DFT-HSE06 gives W on Si's site in diamond cubic Si (space group Fd-3m) (in its lowest form at each charge) a one third of the trace of the isotropic elastic dipole tensor, Tr(P)/3, in the 0 charge state (positive if the defect expands the lattice) of 4.0 eV.